Calculated properties

r2SCAN run on SrSc4Pt5 (P4/mmm) finished: unscreened plasma energy of free electrons = 5.39 eV, least unscreened plasma energy over polarisations = 2.65 eV, lowest plasmon = 11.74 eV, plasmonic quality −ε1/ε2 at 633 nm = 0.97, sunlight absorbed by an opaque piece = 35 %, daylight through a 10 nm film = 46 %
r2SCAN+rVV10 run on BiInS2 (#15) finished: unscreened plasma energy of free electrons = 4.59 eV, least unscreened plasma energy over polarisations = 0.59 eV, lowest plasmon = 16.61 eV, sunlight absorbed by an opaque piece = 49 %, daylight through a 10 nm film = 61 %, width of hyperbolic range = 1.64 eV